Computed values

[PBEsol's harmonic phonons] ordered Sc0.25Al0.75N [No. 31]: zero-point shift of the gap at a fixed lattice = -383 meV, shift of the gap at 300 K at a fixed lattice = -470 meV